compound  space group  case  measured  method  result
ZrSe2Br2  C2/m  S at the Br position, 1 in 12  -  HSE06+D3  computed widest gap near the Fermi level 0.995 eV; computed gap between filled and empty levels 0.858 eV; net spin moment of the cell 1 μB; largest spin moment on one atom 0.239 μB
Mg4CdZnO6  C2/m  neutral Cd-on-Zn antisite, 48-atom cell  -  DFT-HSE06  computed widest gap near the Fermi level 4.132 eV; computed gap between filled and empty levels 4.132 eV
MgTl2SnS4  I-42m  Ti at the Sn position, 1 in 4  -  GW (G₀W₀@HSE06)  computed widest gap near the Fermi level 2.108 eV; computed gap between filled and empty levels 2.108 eV
GeS2  Pc  Se at the S position (site 7 of 12), 1 in 24  undoped GeS2 (phase not stated): band gap 3.4 eV  DD-r2SCANH  computed widest gap near the Fermi level 4.103 eV; computed gap between filled and empty levels 4.103 eV